DFT results

1. polar o-Hf0.5Zr0.5O2 with 6.25% of the cations replaced by Sn, (001) film under 0% biaxial strain, one quasirandom Hf15Zr15Sn2O64 supercell, lowest of the unconstrained polarization-reversal paths found, 32 f.u. reversed: r2SCAN+rVV10 (remark: not checked against measurements) polarization reversal barrier 36.5 meV per formula unit
2. polar Pca2₁ Hf0.5Zr0.5O2 containing Ba on 3.12% of cation sites together with compensating O-site vacancies on 1.56% of O sites, (111) epitaxial film, biaxial strain of 0%, alloy modelled by one Zr16Hf15BaO63 SQS, spatially uniform switching by oxygen transit through the metal planes, via Pbcm: HSE06 on r2SCAN+rVV10 geometries (remark: not checked against measurements) polarization reversal barrier 170.1 meV per formula unit